Crystal	Symmetry	Case	Functional	Remark	Conduction-band effective mass [m₀]	lab value
CdPbTe2	P3m1	-	DFT (r2SCAN)	-	0.33	-
Cd2BeSSe2	I-4m2	-	DFT (r2SCAN)	-	0.17	-
YAlN2	P4/mmm	-	LAK	-	0.13	-
sodium tetrachloroindate	R-3m	at 4.5 gigapascals	DFT (PBEsol)	-	0.45	-
Ti5SiN8	F-43m	-	DFT (r2SCAN)	-	0.31	-
SnSi5Ge6	Pm	+1.6% uniaxial strain along [100]	GFN1-xTB (tight binding)	doubtful: the gap is so narrow that the bands may be inverted	0.31	-
magnesium chromite	Cmc21	-	DFT (LDA)	doubtful	3.32	-
Ge2SiN4	R3m	biaxially strained by -0.75% in the (0001) plane	DFT (PBE)	-	0.38	-
GeSi2N4	Pm	-	PBE+D3	-	0.44	-
Sn2CSiO8	Cmmm	-	DFT (PBE)	doubtful: the gap is so narrow that the bands may be inverted	0.25	-
ordered MgScAl0.5Ga0.5O4	Pm	uniaxially strained by -0.8% along [100]	DFT (LDA)	doubtful: the differences between the cells may be largely numerical noise or rounding	0.46	-
BaSrTi2O6	Fm-3m	+0.5% biaxial strain in the (001) plane	DFT (r2SCAN)	-	0.63	-
Ga3B3N5As	Cm	uniaxially strained by +1.6% along [100]	DFT (PBE)	-	0.35	-
In9Ga3Se6TeS5	P31m	-3% biaxial strain in the (0001) plane	PBE+D3(BJ)	-	0.14	-
YAl3O6	R3	uniaxially strained by +1.6% along [0001]	DFT (PBEsol)	-	0.42	-
GeC	P63/mmc	-	DFT (PBE)	-	0.12	-
Zn2SSe	P3m1	-1% biaxial strain in the (0001) plane	DFT (PBEsol)	-	0.13	-
delafossite copper aluminum oxide	R-3m	-	WC	-	0.66	-
ordered Ge0.1Si0.9	I-4	at the lattice parameters of SnSi9	revPBE	doubtful	0.27	-
wurtzite gallium nitride	P63mc	biaxially strained by +1% in the (0001) plane	GLLB-SC	-	0.19	unstrained GaN (P63mc): electron mass 0.2 m_e
19H-silicon carbide	-	biaxially strained by +1.5% in the (11-20) plane	GFN1-xTB (tight binding)	-	0.63	unstrained SiC (α, P63mc): electron mass 0.6 m_e (averaged effective mass)
ordered Mg0.4Hg0.6S0.8Se0.2	R3m	-	DFT (PBE)	-	0.06	-
ordered Cd0.5Zn0.5GeO3	R3	-	DFT (r2SCAN)	-	0.24	-
ordered Sc0.5Ga0.5N	R-3m	uniaxially strained by +1.5% along [11-20]	DFT (PBEsol)	doubtful	0.49	-